DFT results

When the Si-vacancy pair (Si_Zr–V_O) in monoclinic ZrO2 (charge +1, spin 1/2, on the O site with 3 Zr at a mean 2.09 Å, about C1 symmetry, nucleus: Si with 4 O at 1.66 to 1.70 Å, part of the defect, 3.36 Å from the atom with the most spin) is calculated with hybrid DFT (HSE06) (remark: this charge is never the stable one; the isotropic part lacks core polarization), the eigenvalue of A(²⁹Si) closest to zero is -3.87 MHz, the intermediate-magnitude principal value of the ²⁹Si hyperfine tensor is -4.12 MHz and the ²⁹Si A-tensor eigenvalue of greatest magnitude is -4.89 MHz. When Te on Si's site next to Te on Si's site in diamond cubic Si (space group Fd-3m) (charge +1, spin 1/2, about C3v symmetry, nucleus: Si with 4 Si at 2.35 to 2.36 Å, 5.73 Å from the atom with the most spin, mean of 6 alike) is calculated with hybrid DFT (HSE06) (remark: probably depends on the cell's size; the isotropic part lacks core polarization), the eigenvalue of A(²⁹Si) closest to zero is -17.7 MHz, the intermediate-magnitude principal value of the ²⁹Si hyperfine tensor is -17.7 MHz and the ²⁹Si A-tensor eigenvalue of greatest magnitude is -18.7 MHz. When F on O's site next to Si on Hf's site in HfSiO4 (space group I41/amd) (charge +2, spin 1/2, about C1 symmetry, nucleus: Si with 4 O at 1.57 to 1.67 Å, 1.67 Å from the atom with the most spin) is calculated with hybrid DFT (HSE06) (remark: the isotropic part lacks core polarization), the eigenvalue of A(²⁹Si) closest to zero is 26.9 MHz, the intermediate-magnitude principal value of the ²⁹Si hyperfine tensor is 28.7 MHz and the ²⁹Si A-tensor eigenvalue of greatest magnitude is 29.6 MHz. We ran hybrid DFT (HSE06) on the Al-C pair (Al_Si–C_Si) in 3C-SiC (3C polytype, charge 0, spin 1/2, about Cs symmetry, nucleus: Si with 4 C at 1.86 to 1.94 Å, 1.94 Å from the atom with the most spin, mean of 2 alike) (remark: the isotropic part lacks core polarization) and found that its eigenvalue of A(²⁹Si) closest to zero is 21.9 MHz, its intermediate-magnitude principal value of the ²⁹Si hyperfine tensor is 25.1 MHz and its ²⁹Si A-tensor eigenvalue of greatest magnitude is 26.8 MHz. We ran hybrid DFT (HSE06) on Si-site Ag (Ag_Si) in β-Si3N4 (space group P63/m, hexagonal) (charge -2, spin 1/2, about Cs symmetry, nucleus: Si with 4 N at 1.67 to 1.74 Å, 3.06 Å from the atom with the most spin) (remark: the isotropic part lacks core polarization) and found that its eigenvalue of A(²⁹Si) closest to zero is 2.46 MHz, its intermediate-magnitude principal value of the ²⁹Si hyperfine tensor is 8.18 MHz and its ²⁹Si A-tensor eigenvalue of greatest magnitude is 8.60 MHz.